Formula & Symmetry & Method & Remark & Result \\
\hline
FeRhO2(SO4) & P21/m & r²SCAN+U+rVV10 & - & ρ$_{calc}$ 4.95 g/cc; decomposition energy ΔE$_{d}$ (compound minus competing phases) 65 meV/atom; DOS at E$_{F}$ 0.13 per eV per atom \\
Zr$_{2}$W$_{3}$B$_{3}$ & No. 11 & DFT-r2SCAN & - & formation energy from the elements -0.55 eV/atom \\
Tl$_{2}$Ba$_{2}$GeSe$_{5}$ & No. 4 & DFT-r2SCAN & - & calculated direct band gap 1.57 eV \\
arsenic pentafluoride(10$\bar{1}$0) & No. 155 & r²SCAN+rVV10 & perhaps lowered by a distortion & surface energy per unit area 0.07 J m⁻² \\